First-principles data

MgO (space group No. 225), (B_Mg–H_i) defect complex, charge +1, spin 1/2, about Cs symmetry, nucleus: Mg with 6 O at 2.03 to 2.12 Å and 1 B at 2.52 Å, 2.52 Å from the atom with the most spin, mean of 2 alike by HSE06 (remark: this charge is never the stable one; the isotropic part lacks core polarization) => smallest-magnitude principal value of the ²⁵Mg hyperfine tensor -1.56 MHz, ²⁵Mg principal hyperfine coupling constant of intermediate magnitude -1.59 MHz, magnesium-25 hyperfine interaction along the principal axis of strongest coupling -2.00 MHz